Simulation summary

crystal & symmetry & system & functional & remark & surface energy [J/m2] \\
\hline
hawleyite (CdS) & - & (110) facet, 10.3 Å thick & DFT (PBEsol) & - & 0.4 \\
(010) In$_{2}$GaAlAs$_{4}$ surface & Cm, no. 8 & thickness t = 8.3 Å & r2SCAN meta-GGA & doubtful: it includes the strain energy of another functional's geometry & 0.6 \\
wurtzite LiBr & P63mc & (10-10) surface, 7.2 Å film & DFT (PBE) & doubtful: it includes the strain energy of another functional's geometry & 0.2 \\
LaSi$_2$NbO$_8$(100) surface & #119 & 10.3 Å thick & DFT (PBE) & doubtful: it includes the strain energy of another functional's geometry & 0.3 \\